Simulation summary

Q: What does B3LYP-D4/C-PCM give for the intermediate in the aqueous cleavage of the Al-N bond of AlF2(H2O)-NHAl(OH)2(H2O) (a cluster model of AlN) by HF (3 further explicit waters, etchant at 1 mol/L, a path on which the metal first binds the new group; at this point: with the bond whole and a new group other than water on the metal)?
A: The Al-N distance (bond to the leaving group) is 1.999 Å.

Q: What does ωB97X-D3(BJ) give for the gas-phase protonolysis AlH(CH₃)₂ + HN(CH₃)₂ → AlH(N(CH₃)₂)(CH₃) + CH₄?
A: The Al-N distance (new bond in the first product) is 1.78 Å, the Al-N Mayer bond order (new bond in the first product) is 1.17, the Hirshfeld charge on the Al in the first product is 0.53 e, the H-C distance (new bond in the second product) is 1.10 Å and the H-C Mayer bond order (new bond in the second product) is 1.00.

Task: estimate the ωB97X-D3(BJ) result for an intermediate of the gas-phase ligand exchange Ta(N(CH3)2)5 + AlH(CH3)2 → TaH(N(CH3)2)4 + Al(N(CH3)2)(CH3)2 (singlet state, old and new bonds both present).
Answer: Al-N distance (bond that the reaction forms) 1.95 Å and Al-N Mayer bond order (bond that the reaction forms) 0.64